SiH₂I₂ on Co/Si-terminated CoSi(100) in the presence of preadsorbed silicon (13.7 × 10¹⁴ atoms/cm²), lateral cell area: 1.17 nm² | rev-vdW-DF2 | d_max(I-Si) within the adsorbate 2.47 Å | intra-adsorbate Si–H bond length 1.49 Å